First-principles data

| Formula | Space group | Method | Result |
|---|---|---|---|
| trigonal Cs2SO3 | P-3m1, #164 | r²SCAN | computed E_gap 4.70 eV |
| hexagonal TiAuZn | P6_3/mmc, #194 | r²SCAN | bulk elastic modulus 133 GPa |
| trigonal Tl2PdF6 | P-3m1, #164 | r2SCAN shifted to the HSE06 gap | RI (long-wavelength limit) 2.03; electronic part of the relative permittivity (ε_el) 4.13; index of refraction at 589 nm 2.16; optical birefringence (λ → ∞) 0.044; Δn at 589 nm 0.100; ν_d 8.0 |
| tetragonal GdAg2 | I4/mmm, #139 | r²SCAN | magnetic moment per atom 0.00 Bohr magnetons per atom |
| orthorhombic Cu2AlBr6 | Ibam, #72 | r2SCAN+rVV10 | on-site magnetic moment m_Cu 0.32 μB |
| tetragonal ScTiPt2Cu2Al2 | P-4m2, #115 | r²SCAN | partial DOS of Sc 3d states at E_F per eV and Sc atom 0.72; partial DOS of Ti 3d states at E_F per eV and Ti atom 1.22; partial DOS of Pt 5d states at E_F per eV and Pt atom 0.22; partial DOS of Cu 3d states at E_F per eV and Cu atom 0.19; partial DOS of Al 3p states at E_F per eV and Al atom 0.36 |
| Bi2Fe2Al2O9 | Pbam | r2SCAN+U | magnetic moment per atom 0.00 Bohr magnetons per atom |
| orthorhombic Sr3Bi2O | Cmcm, #63 | r2SCAN+rVV10 | ε_2 at 3 eV excluding the intraband (Drude) term 6.4; ε_2 at 5 eV excluding the intraband (Drude) term 7.0 |